Simulation summary

Formula  Case  Method  Remark  Isotropic ⁶⁷Zn hyperfine coupling [MHz]  Principal ⁶⁷Zn hyperfine value (smallest in size) [MHz]  Principal ⁶⁷Zn hyperfine value (middle in size) [MHz]  Principal ⁶⁷Zn hyperfine value (largest in size) [MHz]
a-InZnO (In:Zn = 1:3)  Zn atom (neighbours O at 1.94, 1.98, 2.02 and 2.06 Å; nearest metal Zn at 2.64 Å; 3.96 Å from the defect) at an O vacancy holding two H (charge +1; as two H on metals; the missing O was bonded to 1 In and 3 Zn; nearest metals In at 1.9 Å, Zn at 2.1 Å, Zn at 2.2 Å, Zn at 2.4 Å and In at 3.3 Å)  r²SCAN  a learned potential made the glass; the structure isn't a minimum in HSE06; the isotropic part lacks core polarization; this form is never the stable one in HSE06  -13.7  -11.2  -13.8  -16.1
amorphous InGaZnO4 (cooled at 270 K/ps)  Zn atom (neighbours O at 1.86, 2.02, 2.11 and 2.18 Å; H at 1.68 Å; nearest metal Zn at 2.71 Å; 1.68 Å from the defect) at interstitial H (charge 0; as H on metal; nearest metals Zn at 1.7 Å, Zn at 1.7 Å, Zn at 2.6 Å, Zn at 2.7 Å and Zn at 3.0 Å)  HSE06 on r2SCAN geometries  a learned potential made the glass; the isotropic part lacks core polarization; this form is never the stable one in HSE06  -14.4  0.8  -14.4  -29.7
a-GaZnO (Ga:Zn = 1:5)  Zn atom (neighbours O at 1.97, 1.99, 2.02, 2.13 and 2.25 Å; nearest metal Zn at 2.94 Å; 4.89 Å from the defect) at interstitial H (charge 0; as H on metal; nearest metals Zn at 1.7 Å, Zn at 1.8 Å, Zn at 3.0 Å, Zn at 3.1 Å and Zn at 3.3 Å)  HSE06 on r2SCAN geometries  a learned potential made the glass; the isotropic part lacks core polarization; this form is never the stable one in HSE06  -8.0  -5.9  -8.7  -9.3
a-In–Ga–Zn–O with cation ratio In:Ga:Zn = 1:3:6  Zn atom (neighbours O at 2.00, 2.02 and 2.06 Å; nearest metal Zn at 2.72 Å; 2.1 Å from the defect) at an O vacancy (charge +1; the missing O was bonded to 1 Ga and 3 Zn; nearest metals Zn at 1.8 Å, Zn at 2.1 Å, Zn at 2.3 Å, Ga at 2.7 Å and Zn at 2.9 Å)  HSE06 on r2SCAN geometries  not checked against measurements; a learned potential made the glass; the isotropic part lacks core polarization; this form is never the stable one in HSE06  330  319  320  351
a-GaZnO (Ga:Zn = 1:2)  Zn atom (neighbours O at 1.96, 1.99, 2.01 and 2.04 Å; nearest metal Zn at 2.69 Å; 4.57 Å from the defect) at an O vacancy (charge +1; the missing O was bonded to 1 Ga and 2 Zn; nearest metals Zn at 1.4 Å, Ga at 1.8 Å, Zn at 3.0 Å, Zn at 3.3 Å and Ga at 3.4 Å)  r²SCAN  not checked against measurements; a learned potential made the glass; the isotropic part lacks core polarization; this form is never the stable one in HSE06  22.3  21.6  21.8  23.5
a-GaZnO (Ga:Zn = 1:1)  Zn atom (neighbours O at 1.92, 1.99 and 2.04 Å; nearest metal Ga at 2.54 Å; 1.7 Å from the defect) at an O vacancy holding one H (charge 0; as H on metal; the missing O was bonded to 1 Ga and 2 Zn; nearest metals Ga at 1.6 Å, Zn at 1.7 Å, Zn at 2.3 Å, Ga at 3.2 Å and Ga at 3.4 Å)  r²SCAN  not checked against measurements; a learned potential made the glass; the isotropic part lacks core polarization; this form is never the stable one in HSE06  363  348  352  388
a-InZnO (In:Zn = 1:2)  Zn atom (neighbours O at 1.91, 2.00, 2.10 and 2.11 Å; H at 1.80 Å; nearest metal In at 3.05 Å; 1.8 Å from the defect) at interstitial H (charge 0; as H on metal; nearest metals Zn at 1.7 Å, Zn at 1.8 Å, Zn at 2.5 Å, Zn at 3.1 Å and In at 3.3 Å)  r²SCAN  a learned potential made the glass; the structure isn't a minimum in HSE06; the isotropic part lacks core polarization; this form is never the stable one in HSE06  -37.3  -28.1  -33.5  -50.3